Calculated properties

| Compound | Symmetry | Case | Functional | Remark | Result |
|---|---|---|---|---|---|
| e + CFClBrI → F + CClBrI+ + 2e (dissociative ionization, gas phase) | - | - | PBE0-D3(BJ)//ωB97X-D3(BJ) | - | thermodynamic threshold (T = 0 K) 11.99 eV |
| bare RuAl(110) surface | - | C atom (in C12H13Ru; bonded to H and 2 C, and to 2 Ru of the surface) of reacted (benzene)(1,3-cyclohexadiene)ruthenium (split into C12H13Ru (on Al and Ru) and H (on Ru)), adsorbate coverage of 1.00 per nm² | RPBE ΔSCF on r2SCAN+rVV10 geometries | not checked against measurements; other products may be lower | core-level C 1s binding-energy shift (relative to C bonded to H, 2 C and Ru in gaseous Ru(C6H6)(chd), 1.41, 1.42 and 2.21 Å from its heavy neighbours, after adding the adsorbate-free surface's work function) -0.99 eV |
| IrF₆* + SiCl₃* → IrF₅* + SiCl₃F* on the Si-terminated IrSi(011) surface (b < a < c) | - | - | harmonic transition-state theory on r2SCAN+rVV10//rev-vdW-DF2 | the same calculation in rev-vdW-DF2 missed its lab check on barriers; only an estimate, as no saddle converged; further bonds break past the saddle | log10 of the site-normalized forward rate constant in s⁻¹ at unit coverages, 200 °C 9.5; log10 of the site-normalized forward rate constant in s⁻¹ at unit coverages, 300 °C 9.9; log10 of the site-normalized forward rate constant in s⁻¹ at unit coverages, 400 °C 10.2; log10(k_rev/s⁻¹) at 300 °C, per site at unit coverages -1.1 |
| vapor-phase conversion of ScCl₃ and Al(CH₃)₃ into Sc(CH₃)Cl₂ and Al(CH₃)₂Cl by exchange of ligands | - | - | ωB97M-V//ωB97X-D3(BJ) | not checked against measurements | enthalpy of reaction at 298 K 41.3 kJ mol⁻¹; reaction Gibbs free energy (T = 100 °C, p = 1 bar) 31.3 kJ mol⁻¹; reaction Gibbs free energy (T = 200 °C, p = 1 bar) 28.5 kJ mol⁻¹; reaction Gibbs free energy (T = 300 °C, p = 1 bar) 25.7 kJ mol⁻¹; reaction Gibbs free energy (T = 400 °C, p = 1 bar) 22.9 kJ mol⁻¹ |
| the gas-phase dissociation Sn(NHMe)(NEtMe) → Sn(NEtMe) + NHMe | - | - | B2GP-PLYP-D3(BJ)//ωB97X-D3(BJ) | not checked against measurements | bond cleavage energy at 0 K 2.91 eV |
| prereaction complex for gas-phase formation of WH(NH₂)(CO)₅ from W(CO)₅ and NH₃ by oxidative addition (OA) | - | spin multiplicity 1 | ωB97M-V//ωB97X-D3(BJ) | not checked against measurements | enthalpy at 298 K with respect to the infinitely separated reactants -132.6 kJ mol⁻¹ |
| the gas-phase ligand exchange HfI4 + AlH(CH3)2 → HfHI3 + Al(CH3)2I | - | - | collision-limit rate theory on PW6B95-D3(BJ)//ωB97X-D3(BJ) | not checked against measurements; no saddle was found, and the real rate may be far lower | log10 of an upper bound on the high-pressure-limit rate coefficient in cm³ molecule⁻¹ s⁻¹ at 100 °C -13.3; log10 of an upper bound on the high-pressure-limit rate coefficient in cm³ molecule⁻¹ s⁻¹ at 200 °C -12.1; log10 of an upper bound on the high-pressure-limit rate coefficient in cm³ molecule⁻¹ s⁻¹ at 300 °C -11.4; log10 of an upper bound on the high-pressure-limit rate coefficient in cm³ molecule⁻¹ s⁻¹ at 400 °C -10.8 |
| freestanding (111)-oriented monoclinic ZrO₂ (P21/c) thin film with a thickness of 5 cation layers | - | ε_xx = ε_yy = -1.5%, clean slab | one-shot HSE06 on r2SCAN+rVV10 orbitals and geometries | not checked against measurements | surface formation energy (mean of both faces, relative to the equally strained crystal) 1.18 J/m²; relative energy (unstrained monoclinic P21/c bulk taken as zero) 370.5 meV per cation; E_bulk(parent crystal, same strain) − E_bulk(monoclinic P21/c, unstrained) 18.2 meV per cation |
| amorphous Si₃N₄, surface groups: 4.3 NH₂/nm² + 4.3 NH/nm² | - | reaction N-H* + SiH3(NSi2H6) → N-SiH2(NSi2H6)* + H2, surface cell area 1.16 nm² | rev-vdW-DF2//r2SCAN+rVV10 | r2SCAN+rVV10 missed its lab check on barriers; a lower path may exist; an unconfirmed saddle; its edge-sharing tetrahedra may be unusually reactive; one patch of a glass that a learned potential made; the slab has a lower form | energy barrier with respect to the adsorbed state 0.97 eV; apparent activation energy relative to the separated reactants 0.34 eV |
| first transition state in the aqueous cleavage of the Si-N bond of Si(OSi(OH)3)(OH)2-NHSiH3 (a cluster model of nitride with silica on it) by acid hydrolysis with H3O⁺ | - | 3 further explicit waters, etchant at 1 mol/L, associative path; at this point: Si-O forms | ωB97M-V/SMD//B3LYP-D4 | - | WBI(Si–N_leaving) 0.51; IAO partial charge of the central Si 1.89 e; partial charge on the leaving nitrogen from intrinsic atomic orbital analysis -0.95 e; Wiberg bond index of the forming Si–O bond 0.21 |
| the intermediate in the aqueous cleavage of the Si-O bond of Si(CH3)3-OSiH3 (a cluster model of a low-k organosilicate) by NH2OH (by its O) | - | 3 further explicit waters, etchant at 1 mol/L, associative path; at this point: adduct | B3LYP-D4/C-PCM | - | distance between the central Si and the leaving O 1.821 Å |
| indium-doped Si₃Ge (P-4m2) containing 7.5×10²⁰ cm⁻³ of substitutional In_Ge (6.25% of that sublattice) | - | non-SOC calculation, ordered alloy host at its undoped r2SCAN lattice constants, periodic neutral impurity array | LAK on r2SCAN geometries | not checked against measurements | energy of the conduction valley at 0.33 of the way from Γ to Z relative to the band edge (undoped host) 0.156 eV; change on doping in the energy of the conduction valley at 0.33 of the way from Γ to Z relative to the band edge -0.010 eV |
| one Li atom on free-standing pristine monolayer 1H-MoS2 | - | where it lands, in a periodic sheet of 81 atoms | HSE06+rVV10 on r2SCAN+rVV10 geometries | the spin state depends on the k-mesh | highest occupied level relative to vacuum on the atom side -4.09 eV; E_LUMO vs. vacuum level on the side with the atom -3.80 eV |
| amorphous oxide of In and Zn in the atomic ratio 1:1 | - | O atom (bonded to 2 In and 3 Zn at 1.96 to 2.45 Å), pristine structure from quench run 1 | r2SCAN with semicore states | such values missed their lab check; a learned potential made the glass | C_Q (e²qQ/h) of ¹⁷O 1.31 MHz |
| H-terminated Si(110) (one H per top-layer Si atom) | - | reacted acetic acid (turned into C2H5O2 (with H from the slab, on Si)), adsorbate coverage of 0.80 per nm² | r2SCAN on r2SCAN+rVV10 geometries | other products may be lower | E_vac(with adsorbate) − E_vac(without adsorbate) -0.19 eV |
| reaction Ru(acac)2(CO)2(g) + 9 O2(g) → Ru(s) + 12 CO2(g) + 7 H2(g) | - | acac: acetylacetonate | ωB97M(2) with measured sublimation enthalpies | the same calculation in ωB97M-V missed its lab check | Δ_rH(298 K) -36.55 eV |
| amorphous InGaZnO4 | - | O atom (neighbours Ga at 1.90 Å (which has 5 O), Zn at 2.03 Å (5 O), In at 2.08 Å (4 O); 2.6 Å from the defect) at an O vacancy holding one H (charge +1; as H on metal; the missing O was bonded to 2 In, 1 Ga and 1 Zn; nearest metals In at 2.0 Å, Zn at 2.1 Å, Ga at 2.2 Å, In at 2.8 Å and Zn at 3.2 Å) | HSE06 ΔSCF on r2SCAN geometries | not checked against measurements; a learned potential made the glass; without the cell's charged background, about 0.2 eV higher per unit of positive charge | oxygen 1s core-level binding energy minus its mean value in the film without defects -0.19 eV |
| ZnCl₂ bulk phase | Pna21 | etch reaction ZnCl2(s) + 2 THF(g) → ZnCl2(THF)2(g) | RPBE//r2SCAN+rVV10 | only r2SCAN+rVV10 has a lab check's verdict | overall energy of reaction per atom etched -0.09 eV |
| aluminum interstitial in amorphous LaAlO₃ | - | E_F = (E_VBM + E_CBM)/2 | r2SCAN+rVV10 on r2SCAN geometries | not checked against measurements; a learned potential made the glass | charge state with the lowest formation energy 3 e |
| gaseous SiCl2Br | - | name: bromodichlorosilyl radical | binary-encounter-Bethe (BEB) theory on Hartree-Fock orbitals with an ωB97M-V threshold | not checked against measurements | k_iz (Maxwellian, T_e = 2 eV) 3e-16 m³/s; k_iz (Maxwellian, T_e = 3 eV) 2.6e-15 m³/s; k_iz (Maxwellian, T_e = 5 eV) 1.7e-14 m³/s; k_iz (Maxwellian, T_e = 10 eV) 9.1e-14 m³/s |
| gaseous GeMe3Br | - | name: bromotrimethylgermane | binary-encounter-Bethe (BEB) theory on Hartree-Fock orbitals with an ωB97M-V threshold | not checked against measurements | total electron impact ionisation cross-section at 10 eV 0.0723 Å²; total electron impact ionisation cross-section at 12 eV 0.807 Å²; total electron impact ionisation cross-section at 15 eV 2.67 Å²; total electron impact ionisation cross-section at 20 eV 6.59 Å²; total electron impact ionisation cross-section at 30 eV 11.8 Å²; total electron impact ionisation cross-section at 50 eV 15.7 Å² |
| (112̄0)-plane 180° domain wall of wz-Al₀.₅₈₃In₀.₄₁₇N | - | armchair IDB, one randomly generated alloy supercell, N = 240 sites | PBEsol on r2SCAN+rVV10 geometries | not checked against measurements | γ_DW 261 mJ/m²; mean energy barrier for one-step propagation of a planar domain wall 290 mJ/m² |
| pristine Cu(111) | - | reaction Ru(EtCp)(NC4H4) → Ru(EtCp)* + NC4H4* (Ru(EtCp)(NC4H4) = (ethylcyclopentadienyl)(pyrrolyl)ruthenium), surface cell area 0.88 nm² | RPBE//r2SCAN+rVV10 | r2SCAN+rVV10 missed its lab check on barriers; a lower, reacted state exists; crowded by its periodic images | energy barrier with respect to the adsorbed state 1.61 eV |
| lutetium-doped wurtzite GaN (33.3% of cation sites) | - | (0001)-oriented film at -2% biaxial strain, single Ga₃₂Lu₁₆N₄₈ special quasirandom structure | r2SCAN+rVV10 | - | density 7.833 g cm⁻³; effective polar phonon frequency perpendicular to c 529 cm-1; effective polar phonon frequency parallel to c 475 cm-1 |
| SiH₄ adsorbed on Cl-terminated Ge(100)-(2×1) with one Cl per dimer atom | - | associative (non-dissociative) adsorption at 0.78 nm⁻² | r2SCAN+rVV10 | not checked against measurements | adsorption energy (negative if bound) -0.13 eV |
| hydroxylated monoclinic HfO2(-111), with 2.3 terminal OH and 2.3 bridging OH per nm² | - | band of the skeletal bend at C bonded to C and three F (mixed with the skeletal bend at C bonded to C and two O; antisymmetric C-F stretch of CF bonded to C and two F; the 2nd highest in wavenumber of 4 such; one mode per cell) at the reacting site after the step OH* + CF3COOH → O2CCF3* + H2O, 1.3 nm² cell | PBEsol | not checked against measurements; the product may have lower forms | IR intensity per cell with the field normal to the surface 0.5 km/mol |
| gas-phase ion-pair formation e⁻ + SnF4(NHMe2) → SnF4⁻ + HNMe2⁺ + e⁻ | - | - | PBE0-D3(BJ)//ωB97X-D3(BJ) | not checked against measurements | thermodynamic threshold (T = 0 K) 6.96 eV |
| SiCH3 adsorbed on Si-terminated C54-TiSi2(111) | - | - | r2SCAN+rVV10//rev-vdW-DF2 | the same calculation in rev-vdW-DF2 missed its lab check | ΔE_f (vs. CH₄(g), SiH₄(g), H₂(g)) 0.12 eV |
| cubic Ta | Im3̄m | fluorine interstitial, most favorable site, F 6-fold coordinated to Ta, μ_F referenced to HF consumed and H₂ formed | r2SCAN | not checked against measurements | E_sol (no ZPE) 0.96 eV; ZPE-corrected solution energy 0.91 eV |
| TS1 for Ge–O cleavage by HBr in the GeO₂ cluster model Ge(OH)₃-OGe(OH)₃ in aqueous solution | - | 3 further explicit waters, etchant at 1 mol/L, its parts already together, associative path; at this point: Ge-Br forms | ωB97M-V/SMD//B3LYP-D4 | - | WBI(Ge–O_leaving) 0.66; IAO partial charge of the central Ge 1.70 e; partial charge on the leaving oxygen from intrinsic atomic orbital analysis -0.91 e; Wiberg bond index of the forming Ge–Br bond 0.22 |
| tetragonal NbAs | I4₁md | suspended 1.02 nm diameter [100]-oriented nanowire, 16-atom Nb₈As₈ repeat unit | PBEsol on rescaled r2SCAN geometries | this method missed its lab check on elements' work functions; partly reconstructed from the ideal cut | Φ 4.26 eV |
| aqueous [WO2F(OH)(H2O)2] | - | distorted octahedral, singlet | B3LYP-D4/C-PCM with no outer waters | - | highest harmonic vibrational frequency 3817 cm-1 |